Computed values

Within ωB97M-V//r2SCAN+rVV10, AlMe2(OiPr) adsorbed on a free monolayer of WSe2 (coverage 0.66 per nm², intact) (remark: not checked against measurements; counts from the monomer, though the vapour can be largely dimers) is found to have an adsorption energy (negative if bound) of -0.79 eV. Within ωB97M-V//r2SCAN+rVV10, F2 on the fluorinated anatase TiO2(101) surface, terminal F 5.2 nm⁻², bridging F 5.2 nm⁻² (coverage 0.86 per nm², intact) (remark: not checked against measurements; at best metastable, as a reacted form is lower in r2SCAN+rVV10) is found to have an adsorption energy (negative if bound) of -0.12 eV. Within r2SCAN+rVV10, HBr on fluorinated bixbyite In2O3(111) (10.1 F/nm²) (coverage 0.56 per nm², intact) (remark: not checked against measurements; one of several forms of this termination; at best metastable, as a reacted form is lower in r2SCAN+rVV10) is found to have an adsorption energy (negative if bound) of -0.59 eV. HBr on fluorinated α-Al2O3(0001) (5.1 terminal and 5.1 bridging F per nm²) (coverage 0.73 per nm², intact) was studied in RPBE-D3//r2SCAN+rVV10 (remark: not checked against measurements), where its adsorption energy (negative if bound) equals -0.19 eV. Mo(acac)3 adsorbed on Mo(110) precovered with 8.0 CO per nm² (1.75 nm² cell, acac: acetylacetonate) was studied in optB88-vdW//rev-vdW-DF2 (remark: the same calculation in rev-vdW-DF2 missed its lab check on clean surfaces), where its adsorption energy E_ads (negative = bound) equals -3.37 eV and its ΔE_ads relative to the clean surface (positive = weaker adsorption) equals 3.13 eV. Within r2SCAN+rVV10//rev-vdW-DF2, CH3F adsorbed on the ZrAl3(110) surface, D0₂₃ structure, Al-terminated (remark: the same calculation in rev-vdW-DF2 missed its lab check) is found to have an adsorption energy E_ads (negative = bound) of -0.34 eV and an energy of formation from CH4(g), HF(g) and H2(g) of 0.86 eV. Within r2SCAN+rVV10//rev-vdW-DF2, the H-covered (2.6 atoms/nm²), Ni/Si-terminated NiSi(111) surface with one Cl adatom added (1.16 nm² cell) (remark: the same calculation in rev-vdW-DF2 missed its lab check on clean surfaces; the layer rearranges into a higher form than its reference, and a lower one may exist) is found to have an adsorption energy E_ads (negative = bound) of -3.58 eV and a ΔE_ads relative to the clean surface (positive = weaker adsorption) of 0.40 eV. Within RPBE-D3//r2SCAN+rVV10, InMe3 adsorbed on fluorinated bixbyite Y2O3(111), with 9.3 F per nm² (coverage 0.52 per nm², intact) (remark: not checked against measurements; one of several forms of this termination) is found to have an adsorption energy (negative if bound) of -0.94 eV.